formula & symmetry & case & functional & remark & quadrupole coupling eQVzz/h of ¹⁷O [MHz] \\
\hline
orthorhombic HfO$_2$ & Pca2$_1$ & pair made of a Ta-on-Hf substitution and an Y-on-Hf substitution, charge -1, spin 1/2, about C1 symmetry, nucleus: O with 3 Hf at 2.13 to 2.25 Å and 1 Ta at 2.14 Å, 2.14 Å from the atom with the most spin & PBEsol on HSE06 geometries & the electron may be partly the host's own; the sign means little, as η is near 1 & 1.05 \\